Computed values

| Compound | Symmetry | Case | Method | Result |
|---|---|---|---|---|
| tetragonal ZrSiO4 | I4_1/amd | Al–N complex (Al_Si–N_O), q = +3, point group C1 | DFT (r2SCAN) | N–O bond length at the defect 1.163 angstrom; net spin magnetic moment 1 μB |
| bixbyite In2O3 | Ia-3 | N on O's site next to Zn on In's site, charge +2, C1 symmetry | RPBE at r2SCAN's lattice | N–O bond length at the defect 1.272 angstrom |